Calculated properties

PET-OMat-S (machine-learned potential) gives TaPb2SiGe4 (space group P-42m, tetragonal) (remark: doubtful: the cell and its end members may not have kept one structure) a ΔE_mix vs. P-43m Pb3SiGe4 and P-43m Ta3SiGe4 of -9.419 meV per atom.